- wurtzite magnesium selenide (P6₃mc, No. 186), biaxially strained by -0.75% in the (112̄0) plane: DFT (r2SCAN) lattice strain perpendicular to the (112̄0) planes 0.783 %
- Ge₃Si₂C (P3m1, No. 156), biaxially strained by +2.4% in the (112̄0) plane: DFT (r2SCAN) lattice strain perpendicular to the (112̄0) planes -1.188 %
- Al₆P₂AsSb₃ (P3m1, No. 156), biaxially strained by +1.5% in the (112̄0) plane: DFT (r2SCAN) lattice strain perpendicular to the (112̄0) planes -0.843 %
- NiAs-type titanium(II) selenide, biaxially strained by -1% in the (112̄0) plane: DFT (r2SCAN) lattice strain perpendicular to the (112̄0) planes 1.089 %
- LiSrP (P-6m2), +2.4% biaxial strain in the (11-20) plane: hybrid DFT (HSE06) lattice strain perpendicular to the (112̄0) planes -0.823 %
- B₂NP (P3m1, No. 156), biaxially strained by +3% in the (112̄0) plane: DFT (r2SCAN) lattice strain perpendicular to the (112̄0) planes -1.075 %
- BaCaAg₂As₂ (P3̄m1, No. 164), biaxially strained by -2% in the (112̄0) plane: DFT (r2SCAN) lattice strain perpendicular to the (112̄0) planes 1.169 %
- In₅GaP₅As (P3m1, No. 156), biaxially strained by -1% in the (112̄0) plane: DFT (r2SCAN) lattice strain perpendicular to the (112̄0) planes 0.705 %
- BaZnBO₃F (P6̄, No. 174), biaxially strained by +1% in the (112̄0) plane: DFT (r2SCAN) lattice strain perpendicular to the (112̄0) planes -0.881 %
- 4H-germanium, biaxially strained by +3.6% in the (112̄0) plane: DFT (r2SCAN) lattice strain perpendicular to the (112̄0) planes -1.148 %
- LN-type zinc tin trioxide, biaxially strained by +3% in the (112̄0) plane: DFT (r2SCAN) lattice strain perpendicular to the (112̄0) planes -2.536 %
- Ta2Nb2CN (P3m1), -1% biaxial strain in the (11-20) plane: DFT (r2SCAN) lattice strain perpendicular to the (112̄0) planes 0.736 %